RPBE gives H impurity at the coincidence interface of (110)-oriented Mo and (0001)-oriented Ru (one solute atom per 1.05 nm², matched at 15:16 surface cells, rotated by 24.7°, Ru strained by 3% and 0.9%) (remark: not checked against measurements; an idealized interface, with no sites tried inside the Ru) an impurity segregation energy at the preferred site with respect to an interstitial position in bulk Mo (negative = exothermic) of -0.47 eV.

DFT (PBEsol) predicts that monoclinic (P21/c) Hf0.5Zr0.5O2 with Y on 6.25% of the cation sites, Ge on 3.12% of the cation sites and compensating vacancies on 1.56% of the O sites (stress-free, one quasi-random Zr15Hf14Y2GeO63 cell) (remark: not checked against measurements) has a relative energy (polar Pca2_1 phase = 0) of -43.4 meV per formula unit.

harmonic transition-state theory on r²SCAN+rVV10//rev-vdW-DF2 predicts that CH3CH(CH2)OH* → CH3C(CH2)OH* + H* on Cu(111) (remark: the same calculation in rev-vdW-DF2 missed its lab check on barriers) has a log₁₀ of the forward rate constant k_f (s⁻¹) at 200 °C of 7.2, a log₁₀ of the forward rate constant k_f (s⁻¹) at 300 °C of 8.3, a log₁₀ of the forward rate constant k_f (s⁻¹) at 400 °C of 9.1 and a log10 k_b (s⁻¹ per site, unit coverages) at 300 °C of 5.3.

LAK on r²SCAN geometries predicts that an In atom (bonded to 5 O and 1 H; to 6 O without the defect; 1.91 Å from the defect) at an O vacancy holding one H (charge -1; as H on metal; the missing O was bonded to 1 In, 1 Ga and 1 Zn; nearest metals Zn at 2.0 Å, In at 2.1 Å, Ga at 2.2 Å, Ga at 2.6 Å and Ga at 2.9 Å) in a-InGaZnO4 (remark: such values missed their lab check, which had only other elements; a learned potential made the glass; it may ionize in a larger cell; metals trap two of the electrons, and in HSE06 such forms are almost never as stable as charge +1) has a C_Q(¹¹⁵In) of 271 MHz.

r²SCAN on HSE06 geometries predicts that interstitial Ir in α-quartz SiO2 in P3221 (charge +1, spin 1, about C2 symmetry, nucleus: O with 2 Si at 1.66 to 1.67 Å and 1 Ir at 2.08 Å, 2.08 Å from the atom with the most spin, mean of 2 alike) has a ¹⁷O quadrupole coupling constant of 5.73 MHz and an atomic spin population (Voronoi partitioning) of 0.010 electrons.

LAK on r²SCAN geometries gives an O atom (bonded to 3 Ga; 2.61 Å from the defect) at interstitial H (charge +1; as a hydroxyl; nearest metals Ga at 2.3 Å, Zn at 2.4 Å, Ga at 2.5 Å, Zn at 2.7 Å and Ga at 2.9 Å) in In-Ga-Zn oxide (amorphous, 1:2:1 metal atomic ratio) (remark: such values missed their lab check; a learned potential made the glass) a ¹⁷O quadrupole coupling constant (C_Q) of 5.55 MHz.

ωB97M-V/SMD//B3LYP-D4 with no outer waters predicts that [Cu(H2P2O7)(H2O)5] in aqueous solution (octahedral, doublet, ligand bound by 1 phosphoryl O, protonated at phosphoryl O ×2; ligand, in any protonation state: pyrophosphate) has a HOMO energy of -10.624 eV, a LUMO energy level (E_LUMO, potentially a diffuse state) of -0.758 eV, an implicit solvation energy of -298.2 kJ mol⁻¹ and a total dipole μ_tot of 27.74 D.

r²SCAN+rVV10 gives a surface Ru atom (bonded to 9 Ru, and to Hf and Br of the adsorbate; level with the adsorbate-free surface's top heavy atom; one of 4 alike) beside intact adsorbed HfBr4 on clean Ru(0001) (coverage 0.99 per nm²) a shortest Ru–Ru bond of 2.59 Å, a Ru-Ru bond length (max) of 2.84 Å, a length of the Ru-Hf bond to the adsorbed species of 2.54 Å and a length of the Ru-Br bond to the adsorbed species of 2.66 Å.

optB88-vdW//rev-vdW-DF2 gives N2O* → NO* + N* on Mo(110) (remark: the same calculation in rev-vdW-DF2 missed its lab check; it probably has a faster way to split; only an estimate, as no saddle converged; a reactant or product has no intact minimum) an apparent activation energy relative to the gas-phase reactant of -2.45 eV.

r²SCAN+rVV10//rev-vdW-DF2 predicts that CH2OH* dissociation into CH2* and OH* on the Al/Sc-terminated Al3Sc(111) surface (remark: not checked against measurements) has a reaction energy E_rxn, non-interacting separate adsorbates of -2.12 eV.

ωB97M-V//ωB97X-D3(BJ) predicts that gaseous XeF2 (name: xenon difluoride) (remark: not checked against measurements) has an ionisation energy (vertical) of 12.44 eV, an adiabatic IP of 12.29 eV, an EA (vertical) of 0.65 eV and an electron affinity (adiabatic) of 2.64 eV.

a collision-limit estimate on r²SCAN-D4//PBE0-D3(BJ) gives the gas-phase reaction GaF3(CO) → GaF3 + CO (remark: not checked against measurements) a log10 of an upper bound on the high-pressure rate constant in s⁻¹ at 200 °C of 10.8, a log10 of an upper bound on the high-pressure rate constant in s⁻¹ at 300 °C of 11.8 and a log10 of an upper bound on the high-pressure rate constant in s⁻¹ at 400 °C of 12.5.

r²SCAN+rVV10 gives a freestanding (101)-oriented ZrO2 thin film 8 cation layers thick, cut from the ferroelectric orthorhombic Pca2_1 phase (polar axis c, with 3 HCl taken up on each face per 37 Å² cell) (remark: not checked against measurements; includes the effect of the field from its faces' net charge; it may have no barrier to the lower form; only metastable) a half the slab's total excess 2D stress along the 5.06 Å lattice vector (tensile positive) of -2.75 N/m, an excess stress per surface transverse to the 5.06 Å cell edge (positive values tensile) of -1.11 N/m and an absolute off-diagonal in-plane component of the excess stress tensor per face, with one axis along the 5.06 Å cell edge of 0.87 N/m.

HISS predicts that Ti on Si's site next to a vacancy of C in 4H-SiC in P63mc (on the hexagonal site of C and the quasi-cubic site of Si, net spin 0 μB at charge 0 and 1 μB at charge -1) (remark: the spin is unsure; a lower electronic state was found; such values missed their lab check) has a vertical transition energy for radiative electron capture, initial charge state 0 of 1.01 eV, an E_abs for electron photoemission to the conduction band from q = -1 (vertical) of 2.05 eV, a vertical emission energy for radiative capture of a hole by the defect in charge state -1 of 1.63 eV and a vertical optical transition energy for hole ionization at q = 0 of 2.67 eV.

scalar-relativistic ωB97M-V gives an isolated neutral Mn–Bi atom pair (lowest electronic state found, relative to the separate atoms) (remark: not checked against measurements; lacks spin-orbit coupling, which matters here) a pair potential V(r) at r = 1 Å of 199.9 eV, a pair potential V(r) at r = 1.1 Å of 132.5 eV, a pair potential V(r) at r = 1.2 Å of 88.23 eV, a pair potential V(r) at r = 1.3 Å of 58.65 eV, a pair potential V(r) at r = 1.4 Å of 39.30 eV and a pair potential V(r) at r = 1.5 Å of 26.02 eV.

r²SCAN-D4//ωB97X-D3(BJ) gives the reactant complex of the gas-phase insertion TiCpCl3 + SiH2 → Ti(SiH2Cl)CpCl2 (singlet) (remark: not checked against measurements) a H − H(separated reactants) at 298 K of -98.3 kJ mol⁻¹.